Computed values

According to optB86b-vdW, ML PtSe₂ atop polar ML CuBiP₂S₆ (√3×√3 supercell stacked on 1×1 with a 30° rotation, lattice mismatch taken up by the polar layer, whose dipole points away from the PtSe₂ on its side without Cu) (remark: not checked against measurements) has an electrostatic potential step (vacuum above minus below) of -0.323 V.